{"formula": "Co2CuAl4", "sg": "#139", "xc": "EAM (force field)", "lowest Γ-point phonon frequency excluding acoustic modes (imaginary reported as negative) [1/cm]": 85.36}
{"formula": "Nb2Ga3Si", "sg": "#70", "xc": "SevenNet-0 (machine-learned potential)", "lowest Γ-point phonon frequency excluding acoustic modes (imaginary reported as negative) [1/cm]": 75.07}